DFT results

Task: estimate the r2SCAN result for orthorhombic GaTa3Si [Cmmm, no. 65].
Answer: hydrogen adsorption energy calculated with the r²SCAN functional -1.21 eV and ΔE(H*) − ΔE(OH*) computed with r2SCAN 0.84 eV

Task: estimate the HSE06 result for rhombohedral BiTlO3 [R3c, no. 161].
Answer: atomic volume 16 A^3/atom

Task: estimate the r2SCAN result for the (210) surface of B2 IrAl [Pm-3m].
Answer: γ_surf 2.4 J/m²

Q: What does r2SCAN give for orthorhombic SnNi6Sb [Pmm2, no. 25]?
A: The volumetric mass density is 9.82 g cm⁻³, the energy above the lowest-energy combination of other phases is 17 meV atom⁻¹, the E_coh per atom is 4.33 eV atom⁻¹ and the electronic DOS g(E_F) is 0.63 per eV per atom.

Task: estimate the vdW-DF-cx result for IrTe2 [P-3m1].
Answer: exfoliation energy (E_exf) 52.7 meV/Å²

Q: What does G₀W₀@r2SCAN give for Pr3Si6N11 [P4bm] (atoms: as cut) (remark: 4f levels left out)?
A: The one-shot GW band gap is 4.69 eV.

Q: What does r2SCAN+rVV10 give for tetragonal AuCuNa [P4/nmm, no. 129]?
A: The E_form is 0.0 eV atom⁻¹.

Q: What does r2SCAN give for cubic SrBa2SeO6 [Fm-3m, no. 225]?
A: The modulus of rigidity (G) is 60 GPa and the Young's modulus of elasticity is 154 GPa.